At the r2SCAN level, a Ta-for-Zr substitution in ZrMoTe4 [P2_1/m] (25% Ta-doped) shows a N(E) within ~0.4 eV of EF of 0.375 states/eV per atom.

According to PBEsol, dyscrasite (Ag3Sb) [Pmm2] ((001) biaxial strain, ε∥ = -0.5%) has a N(E) within ~0.4 eV of EF of 0.281 states/eV per atom.